According to r2SCAN meta-GGA, a substitutional Au impurity at the Cu site in Ag3Cu (space group P4/nmm) (dopant: Au, 25%) has a lattice constant a of 2.877 Å, a lattice constant c of 15.67 Å, a mean distance from the doped site to its 13 nearest neighbours of 2.810 Å and a change in volume per atom of 2.566 %.
At the SCAN+rVV10 level, Mg3Pd(11-20) (space group P63/mmc) (d_slab = 4.6 Å) (remark: doubtful) shows a work function of 3.53 eV.
At the DFT-LDA level, Ta2Ni3(100) (space group P4/nmm) (d_slab = 9.4 Å) shows a calculated band gap of 0.00 eV.
According to TASK, the (001) surface of Y6Ru5Ag (space group Immm) (7.2 Å film) has a density of states within about 0.2 eV of the Fermi level of 1.016 states/eV per atom.
According to r2SCAN meta-GGA, the (10-10) surface of Mn2Ge (space group P63/mmc) (7.1 Å film) (remark: doubtful) has a work function of 4.09 eV.
At the r2SCAN meta-GGA level, Zr2NiP2(10-10) (space group P63/mmc) (d_slab = 13.0 Å) shows a surface energy of 2.20 J/m2.
At the r2SCAN meta-GGA level, the (100) surface of InAl4P5 (space group I-4) (4.4 Å film) shows a surface energy of 1.25 J/m2.
According to DFT (PBEsol), ordered In2P0.5As0.5Bi (space group Amm2) has a formation energy of -0.01 eV/atom.